Computed values

Mg2CoSe3 in P-3m1 / r²SCAN+rVV10 / D_calc: 5.10 g/cm³ / energy above the lowest-energy combination of other phases: 34 meV atom⁻¹ / cohesion energy: 3.84 eV per atom